Simulation summary

* gaseous InClBr2, name: dibromochloroindium: G0W0@ωB97X-D3(BJ)//ωB97X-D3(BJ) (remark: not checked against measurements) binding energy of occupied level 8 (counted from the highest, with levels of like energy grouped) 24.0 eV, binding energy of occupied level 9 (counted from the highest, with levels of like energy grouped) 24.2 eV, binding energy of occupied level 10 (counted from the highest, with levels of like energy grouped) 24.7 eV, binding energy of occupied level 11 (counted from the highest, with levels of like energy grouped) 26.5 eV, binding energy of occupied level 12 (counted from the highest, with levels of like energy grouped) 26.5 eV, binding energy of occupied level 13 (counted from the highest, with levels of like energy grouped) 26.7 eV
* gaseous MgCp(NHtBu), name: (tert-butylamido)(cyclopentadienyl)magnesium: G0W0@ωB97X-D3(BJ)//ωB97X-D3(BJ) (remark: not checked against measurements) binding energy of occupied level 8 (counted from the highest, with levels of like energy grouped) 13.6 eV, binding energy of occupied level 9 (counted from the highest, with levels of like energy grouped) 13.7 eV, binding energy of occupied level 10 (counted from the highest, with levels of like energy grouped) 13.8 eV, binding energy of occupied level 11 (counted from the highest, with levels of like energy grouped) 15.0 eV, binding energy of occupied level 12 (counted from the highest, with levels of like energy grouped) 15.6 eV, binding energy of occupied level 13 (counted from the highest, with levels of like energy grouped) 17.5 eV
* gaseous AlMe3(OMe2), name: (dimethyl ether)trimethylaluminium: G0W0@ωB97X-D3(BJ)//ωB97X-D3(BJ) (remark: not checked against measurements) binding energy of occupied level 8 (counted from the highest, with levels of like energy grouped) 15.4 eV, binding energy of occupied level 9 (counted from the highest, with levels of like energy grouped) 17.6 eV, binding energy of occupied level 10 (counted from the highest, with levels of like energy grouped) 17.6 eV, binding energy of occupied level 11 (counted from the highest, with levels of like energy grouped) 18.0 eV, binding energy of occupied level 12 (counted from the highest, with levels of like energy grouped) 21.1 eV, binding energy of occupied level 13 (counted from the highest, with levels of like energy grouped) 22.6 eV
* gaseous SbCl2I, name: dichloroiodoantimony: G0W0@ωB97X-D3(BJ)//ωB97X-D3(BJ) (remark: not checked against measurements) binding energy of occupied level 8 (counted from the highest, with levels of like energy grouped) 13.9 eV, binding energy of occupied level 9 (counted from the highest, with levels of like energy grouped) 18.0 eV, binding energy of occupied level 10 (counted from the highest, with levels of like energy grouped) 21.8 eV, binding energy of occupied level 11 (counted from the highest, with levels of like energy grouped) 25.0 eV, binding energy of occupied level 12 (counted from the highest, with levels of like energy grouped) 25.7 eV
* gaseous MgCl(NiPr2), name: chloro(diisopropylamido)magnesium: G0W0@ωB97X-D3(BJ)//ωB97X-D3(BJ) (remark: not checked against measurements) binding energy of occupied level 8 (counted from the highest, with levels of like energy grouped) 12.9 eV, binding energy of occupied level 9 (counted from the highest, with levels of like energy grouped) 14.0 eV, binding energy of occupied level 10 (counted from the highest, with levels of like energy grouped) 14.5 eV, binding energy of occupied level 11 (counted from the highest, with levels of like energy grouped) 15.0 eV, binding energy of occupied level 12 (counted from the highest, with levels of like energy grouped) 15.7 eV, binding energy of occupied level 13 (counted from the highest, with levels of like energy grouped) 16.5 eV
* gaseous BF2Cl, name: chlorodifluoroborane: G0W0@ωB97X-D3(BJ)//ωB97X-D3(BJ) (remark: not checked against measurements) binding energy of occupied level 8 (counted from the highest, with levels of like energy grouped) 20.8 eV, binding energy of occupied level 9 (counted from the highest, with levels of like energy grouped) 26.7 eV, binding energy of occupied level 10 (counted from the highest, with levels of like energy grouped) 38.7 eV, binding energy of occupied level 11 (counted from the highest, with levels of like energy grouped) 39.5 eV
* gaseous AlMe3(PH3), name: trimethyl(phosphine)aluminium: G0W0@ωB97X-D3(BJ)//ωB97X-D3(BJ) (remark: not checked against measurements) binding energy of occupied level 8 (counted from the highest, with levels of like energy grouped) 22.2 eV
* gaseous AlCl3(NMe3), name: trichloro(trimethylamine)aluminium: G0W0@ωB97X-D3(BJ)//ωB97X-D3(BJ) (remark: not checked against measurements) binding energy of occupied level 8 (counted from the highest, with levels of like energy grouped) 14.6 eV, binding energy of occupied level 9 (counted from the highest, with levels of like energy grouped) 14.7 eV, binding energy of occupied level 10 (counted from the highest, with levels of like energy grouped) 15.6 eV, binding energy of occupied level 11 (counted from the highest, with levels of like energy grouped) 17.4 eV, binding energy of occupied level 12 (counted from the highest, with levels of like energy grouped) 18.2 eV, binding energy of occupied level 13 (counted from the highest, with levels of like energy grouped) 21.5 eV
* gaseous GaMe2(OAc), name: (acetato)dimethylgallium: G0W0@ωB97X-D3(BJ)//ωB97X-D3(BJ) (remark: not checked against measurements) binding energy of occupied level 8 (counted from the highest, with levels of like energy grouped) 16.2 eV, binding energy of occupied level 9 (counted from the highest, with levels of like energy grouped) 16.5 eV, binding energy of occupied level 10 (counted from the highest, with levels of like energy grouped) 18.6 eV, binding energy of occupied level 11 (counted from the highest, with levels of like energy grouped) 21.8 eV, binding energy of occupied level 12 (counted from the highest, with levels of like energy grouped) 22.1 eV, binding energy of occupied level 13 (counted from the highest, with levels of like energy grouped) 24.4 eV
* gaseous Al(OiPr)3, name: triisopropoxoaluminium: G0W0@ωB97X-D3(BJ)//ωB97X-D3(BJ) (remark: not checked against measurements) binding energy of occupied level 8 (counted from the highest, with levels of like energy grouped) 14.2 eV, binding energy of occupied level 9 (counted from the highest, with levels of like energy grouped) 14.8 eV, binding energy of occupied level 10 (counted from the highest, with levels of like energy grouped) 15.5 eV, binding energy of occupied level 11 (counted from the highest, with levels of like energy grouped) 15.8 eV, binding energy of occupied level 12 (counted from the highest, with levels of like energy grouped) 16.0 eV, binding energy of occupied level 13 (counted from the highest, with levels of like energy grouped) 16.3 eV
* gaseous InCl2(NH2), name: amidodichloroindium: G0W0@ωB97X-D3(BJ)//ωB97X-D3(BJ) (remark: not checked against measurements) binding energy of occupied level 8 (counted from the highest, with levels of like energy grouped) 16.9 eV, binding energy of occupied level 9 (counted from the highest, with levels of like energy grouped) 24.0 eV, binding energy of occupied level 10 (counted from the highest, with levels of like energy grouped) 24.5 eV, binding energy of occupied level 11 (counted from the highest, with levels of like energy grouped) 25.2 eV, binding energy of occupied level 12 (counted from the highest, with levels of like energy grouped) 25.9 eV, binding energy of occupied level 13 (counted from the highest, with levels of like energy grouped) 26.1 eV
* gaseous CH2=CHCN, name: acrylonitrile: G0W0@ωB97X-D3(BJ)//ωB97X-D3(BJ) (remark: not checked against measurements) binding energy of occupied level 8 (counted from the highest, with levels of like energy grouped) 21.6 eV, binding energy of occupied level 9 (counted from the highest, with levels of like energy grouped) 26.1 eV, binding energy of occupied level 10 (counted from the highest, with levels of like energy grouped) 28.6 eV
* gaseous BHFCl, name: chlorofluoroborane: G0W0@ωB97X-D3(BJ)//ωB97X-D3(BJ) (remark: not checked against measurements) binding energy of occupied level 8 (counted from the highest, with levels of like energy grouped) 26.3 eV, binding energy of occupied level 9 (counted from the highest, with levels of like energy grouped) 38.7 eV
* gaseous AlCl3(thf), name: trichloro(tetrahydrofuran)aluminium: G0W0@ωB97X-D3(BJ)//ωB97X-D3(BJ) (remark: not checked against measurements) binding energy of occupied level 8 (counted from the highest, with levels of like energy grouped) 13.7 eV, binding energy of occupied level 9 (counted from the highest, with levels of like energy grouped) 14.1 eV, binding energy of occupied level 10 (counted from the highest, with levels of like energy grouped) 14.1 eV, binding energy of occupied level 11 (counted from the highest, with levels of like energy grouped) 15.2 eV, binding energy of occupied level 12 (counted from the highest, with levels of like energy grouped) 15.8 eV, binding energy of occupied level 13 (counted from the highest, with levels of like energy grouped) 16.4 eV
* gaseous Mg(NH2)(OiPr), name: amido(isopropoxo)magnesium: G0W0@ωB97X-D3(BJ)//ωB97X-D3(BJ) (remark: not checked against measurements) binding energy of occupied level 8 (counted from the highest, with levels of like energy grouped) 15.1 eV, binding energy of occupied level 9 (counted from the highest, with levels of like energy grouped) 15.4 eV, binding energy of occupied level 10 (counted from the highest, with levels of like energy grouped) 15.8 eV, binding energy of occupied level 11 (counted from the highest, with levels of like energy grouped) 18.9 eV, binding energy of occupied level 12 (counted from the highest, with levels of like energy grouped) 22.1 eV, binding energy of occupied level 13 (counted from the highest, with levels of like energy grouped) 23.9 eV
* gaseous InMe3(PH3), name: trimethyl(phosphine)indium: G0W0@ωB97X-D3(BJ)//ωB97X-D3(BJ) (remark: not checked against measurements) binding energy of occupied level 8 (counted from the highest, with levels of like energy grouped) 21.9 eV, binding energy of occupied level 9 (counted from the highest, with levels of like energy grouped) 22.9 eV, binding energy of occupied level 10 (counted from the highest, with levels of like energy grouped) 23.1 eV
* gaseous AsO(OH), name: hydroxooxoarsenic: G0W0@ωB97X-D3(BJ)//ωB97X-D3(BJ) (remark: not checked against measurements) binding energy of occupied level 8 (counted from the highest, with levels of like energy grouped) 29.5 eV, binding energy of occupied level 9 (counted from the highest, with levels of like energy grouped) 32.1 eV
* gaseous SnH2(OMe2), name: (dimethyl ether)dihydridotin: G0W0@ωB97X-D3(BJ)//ωB97X-D3(BJ) (remark: not checked against measurements) binding energy of occupied level 8 (counted from the highest, with levels of like energy grouped) 17.3 eV, binding energy of occupied level 9 (counted from the highest, with levels of like energy grouped) 17.4 eV, binding energy of occupied level 10 (counted from the highest, with levels of like energy grouped) 17.8 eV, binding energy of occupied level 11 (counted from the highest, with levels of like energy grouped) 22.3 eV, binding energy of occupied level 12 (counted from the highest, with levels of like energy grouped) 24.5 eV, binding energy of occupied level 13 (counted from the highest, with levels of like energy grouped) 33.2 eV
* gaseous Sn(SiMe3)Cl3, name: trichloro(trimethylsilyl)tin: G0W0@ωB97X-D3(BJ)//ωB97X-D3(BJ) (remark: not checked against measurements) binding energy of occupied level 8 (counted from the highest, with levels of like energy grouped) 14.7 eV, binding energy of occupied level 9 (counted from the highest, with levels of like energy grouped) 15.2 eV, binding energy of occupied level 10 (counted from the highest, with levels of like energy grouped) 15.9 eV, binding energy of occupied level 11 (counted from the highest, with levels of like energy grouped) 17.3 eV, binding energy of occupied level 12 (counted from the highest, with levels of like energy grouped) 22.9 eV, binding energy of occupied level 13 (counted from the highest, with levels of like energy grouped) 23.8 eV
* gaseous Ga(SiCl3)Cl2, name: dichloro(trichlorosilyl)gallium: G0W0@ωB97X-D3(BJ)//ωB97X-D3(BJ) (remark: not checked against measurements) binding energy of occupied level 8 (counted from the highest, with levels of like energy grouped) 15.9 eV, binding energy of occupied level 9 (counted from the highest, with levels of like energy grouped) 18.3 eV, binding energy of occupied level 10 (counted from the highest, with levels of like energy grouped) 24.7 eV, binding energy of occupied level 11 (counted from the highest, with levels of like energy grouped) 25.3 eV, binding energy of occupied level 12 (counted from the highest, with levels of like energy grouped) 25.8 eV, binding energy of occupied level 13 (counted from the highest, with levels of like energy grouped) 25.9 eV
* gaseous AlMe2(OCH2CF3), name: dimethyl(2,2,2-trifluoroethoxo)aluminium: G0W0@ωB97X-D3(BJ)//ωB97X-D3(BJ) (remark: not checked against measurements) binding energy of occupied level 8 (counted from the highest, with levels of like energy grouped) 15.3 eV, binding energy of occupied level 9 (counted from the highest, with levels of like energy grouped) 15.6 eV, binding energy of occupied level 10 (counted from the highest, with levels of like energy grouped) 16.2 eV, binding energy of occupied level 11 (counted from the highest, with levels of like energy grouped) 16.8 eV, binding energy of occupied level 12 (counted from the highest, with levels of like energy grouped) 17.1 eV, binding energy of occupied level 13 (counted from the highest, with levels of like energy grouped) 19.0 eV
* gaseous GaH2(NiPr2), name: (diisopropylamido)dihydridogallium: G0W0@ωB97X-D3(BJ)//ωB97X-D3(BJ) (remark: not checked against measurements) binding energy of occupied level 8 (counted from the highest, with levels of like energy grouped) 13.6 eV, binding energy of occupied level 9 (counted from the highest, with levels of like energy grouped) 14.2 eV, binding energy of occupied level 10 (counted from the highest, with levels of like energy grouped) 14.8 eV, binding energy of occupied level 11 (counted from the highest, with levels of like energy grouped) 14.9 eV, binding energy of occupied level 12 (counted from the highest, with levels of like energy grouped) 15.6 eV, binding energy of occupied level 13 (counted from the highest, with levels of like energy grouped) 16.6 eV
* gaseous GaMe(OH)2, name: dihydroxo(methyl)gallium: G0W0@ωB97X-D3(BJ)//ωB97X-D3(BJ) (remark: not checked against measurements) binding energy of occupied level 8 (counted from the highest, with levels of like energy grouped) 16.1 eV, binding energy of occupied level 9 (counted from the highest, with levels of like energy grouped) 17.0 eV, binding energy of occupied level 10 (counted from the highest, with levels of like energy grouped) 22.7 eV, binding energy of occupied level 11 (counted from the highest, with levels of like energy grouped) 26.3 eV, binding energy of occupied level 12 (counted from the highest, with levels of like energy grouped) 26.6 eV, binding energy of occupied level 13 (counted from the highest, with levels of like energy grouped) 30.4 eV